compound; case; theory; remark; result
OH-terminated α-cristobalite SiO2(101), 4.9 single SiOH/nm²; "reaction O-La(C5H5)2* + O3 → O-La(C5H5)(C5H5O3)* (oxidant's insertion; following O-H* + LaCp3 → O-La(C5H5)2* + CpH; the grafted La is bonded to two O and two OH of the surface), 1.63 nm² supercell"; transition-state theory on rev-vdW-DF2//r²SCAN+rVV10; "not checked against measurements; one determinant describes ozone poorly; other bonds change too; this method's largest rise lies between other states"; "base-10 logarithm of the per-site rate (s⁻¹, per free site) of barrier crossing from the gas at 1 Torr and 100 °C 4.2; base-10 logarithm of the per-site rate (s⁻¹, per free site) of barrier crossing from the gas at 1 Torr and 200 °C 3.5; base-10 logarithm of the per-site rate (s⁻¹, per free site) of barrier crossing from the gas at 1 Torr and 300 °C 3.2; base-10 logarithm of the per-site rate (s⁻¹, per free site) of barrier crossing from the gas at 1 Torr and 400 °C 2.9"
bare (100) surface of Si0.5Ge0.5, p(2×2) reconstructed with tilted dimers; etch step CHF3(g) → CHF2 (on 1 Ge) + F (on 1 Si) (CHF3 breaking its C-F bond), cell area 1.22 nm²; transition-state theory on RPBE//r²SCAN+rVV10; "not checked against measurements; one random arrangement of the alloy"; "log10 reaction rate (s⁻¹ per free site, from gas, 1 Torr, 25 °C) -15.9; log10 reaction rate (s⁻¹ per free site, from gas, 1 Torr, 250 °C) -8.3; log10 reaction rate (s⁻¹ per free site, from gas, 1 Torr, 600 °C) -4.0"
hydroxylated α-Al2O3(0001), with 15.3 bridging OH per nm²; "reaction O-BCl2* + H2O → O-BCl(OH)* + HCl (co-reactant's ligand exchange; following O-H* + BCl3 → O-BCl2* + HCl; the grafted B is bonded to one O of the surface), cell area 1.37 nm²"; transition-state theory on r²SCAN+rVV10; "this method missed its lab check on barriers; a lower path may exist"; "log10 reaction rate (s⁻¹ per free site, from the gas, 1 Torr, 100 °C) 4.6; log10 reaction rate (s⁻¹ per free site, from the gas, 1 Torr, 200 °C) 3.8; log10 reaction rate (s⁻¹ per free site, from the gas, 1 Torr, 300 °C) 3.3; log10 reaction rate (s⁻¹ per free site, from the gas, 1 Torr, 400 °C) 2.9; lg(k/s⁻¹) for passage over the barrier from the adsorbed state at 100 °C 6.1; lg(k/s⁻¹) for passage over the barrier from the adsorbed state at 200 °C 7.2"
H/Ge(110) at a coverage of one H on every top-layer Ge atom; etch step (*Ge)(*GeH)2Ge(OCH3) + HCl(g) → (*Ge)(*GeH)GeCl(OCH3) + *GeH2 (HCl breaking the Ge-Ge chain bond), cell area 1.36 nm²; transition-state theory on r²SCAN+rVV10; this method missed its lab check on barriers; "log10 reaction rate (s⁻¹ per free site, from gas, 1 Torr, 25 °C) -21.3; log10 reaction rate (s⁻¹ per free site, from gas, 1 Torr, 250 °C) -10.9; log10 reaction rate (s⁻¹ per free site, from gas, 1 Torr, 600 °C) -5.2; log10 of the rate constant in s⁻¹ for passage from the adsorbed state through the TS at 25 °C -17.3; log10 of the rate constant in s⁻¹ for passage from the adsorbed state through the TS at 250 °C -4.3; log10 of the rate constant in s⁻¹ for passage from the adsorbed state through the TS at 600 °C 2.6"
NH2/NH-terminated β-Si3N4(0001) (6.0 and 6.0 nm⁻², respectively); "reaction N-AlMe(OiPr)* + N2H4 → N-Al(OiPr)(NHNH2)* + CH4 (co-reactant's ligand exchange; following N-H* + AlMe2(OiPr) → N-AlMe(OiPr)* + CH4; the grafted Al is bonded to one N and two NH2 of the surface), cell area 1.50 nm²"; transition-state theory on HSE06-D3(BJ)//r²SCAN+rVV10 with a ωB97M-V cluster correction; "r2SCAN+rVV10 missed its lab check on barriers; a lower path may exist"; "log10 reaction rate (s⁻¹ per free site, from the gas, 1 Torr, 100 °C) -9.6; log10 reaction rate (s⁻¹ per free site, from the gas, 1 Torr, 200 °C) -6.9; log10 reaction rate (s⁻¹ per free site, from the gas, 1 Torr, 300 °C) -5.1; log10 reaction rate (s⁻¹ per free site, from the gas, 1 Torr, 400 °C) -3.8; lg(k/s⁻¹) for passage over the barrier from the adsorbed state at 100 °C -5.3; lg(k/s⁻¹) for passage over the barrier from the adsorbed state at 200 °C -1.3"
otherwise H-terminated Si(001)-(2×1); reaction GeCl4(g) → GeCl3* + Cl* (dissociative adsorption) at neighbouring atoms of two dimers in one row (bare Si and bare Si), 2.36 nm² supercell; transition-state theory on rev-vdW-DF2//r²SCAN+rVV10; "r2SCAN+rVV10 missed its lab check on barriers; a lower path may exist"; "base-10 logarithm of the per-site rate (s⁻¹, per free site) of barrier crossing from the gas at 1 Torr and 400 °C 3.6; base-10 logarithm of the per-site rate (s⁻¹, per free site) of barrier crossing from the gas at 1 Torr and 600 °C 3.3; base-10 logarithm of the per-site rate (s⁻¹, per free site) of barrier crossing from the gas at 1 Torr and 800 °C 3.1; base-10 logarithm of the per-site rate (s⁻¹, per free site) of barrier crossing from the gas at 1 Torr and 1000 °C 3.0; common logarithm of the rate constant in s⁻¹ for the adsorbed reactant to cross the barrier at 400 °C 12.0; common logarithm of the rate constant in s⁻¹ for the adsorbed reactant to cross the barrier at 600 °C 12.1"
diamond(100)-(2×1), with one H on each dimer atom; etch step (*C)2(*CH)CH + H(g) → (*C)(*CH)CH2 + *C• (H• breaking the C-C back bond), 1.01 nm² cell; transition-state theory on rev-vdW-DF2//r²SCAN+rVV10; "r2SCAN+rVV10 missed its lab check on barriers; semilocal DFT tends to lower or remove radicals' barriers"; "log10 of the rate per empty site in s⁻¹ for gas-phase reactant at 1 Torr crossing the barrier at 25 °C -19.4; log10 of the rate per empty site in s⁻¹ for gas-phase reactant at 1 Torr crossing the barrier at 250 °C -9.0; log10 of the rate per empty site in s⁻¹ for gas-phase reactant at 1 Torr crossing the barrier at 600 °C -3.4; lg(k/s⁻¹) at 25 °C, reactant already adsorbed -14.7"
Ge(001) surface with a 2×1 surface unit cell and H termination; "reaction SiH4(g) + H* → SiH3* + H2(g) (exchange with a surface group; the molecule's Si atom gives one of its own H atoms to the leaving group, and takes the surface's) at a surface Sn atom next to Ge, 2.56 nm² supercell"; transition-state theory on rev-vdW-DF2//r²SCAN+rVV10; "not checked against measurements; a lower path may exist"; "base-10 logarithm of the per-site rate (s⁻¹, per free site) of barrier crossing from the gas at 1 Torr and 300 °C -12.8; base-10 logarithm of the per-site rate (s⁻¹, per free site) of barrier crossing from the gas at 1 Torr and 400 °C -10.0; base-10 logarithm of the per-site rate (s⁻¹, per free site) of barrier crossing from the gas at 1 Torr and 500 °C -8.0; common logarithm of the rate constant in s⁻¹ for the adsorbed reactant to cross the barrier at 300 °C -5.2"